* amorphous indium-zinc oxide (1:5 In:Zn), O atom (of those within 4 Å) whose 1s level changes most at interstitial H (charge -1): DFT-r2SCAN (remark: such values missed their lab check; a learned potential made the glass; some sites aren't minima in HSE06; some sites include a lasting rearrangement of the glass; most sites probably have a lower form) size of the quadrupole coupling C_Q of ¹⁷O (mean over the 7 sites where it's bonded to 4 Zn) 2.62 MHz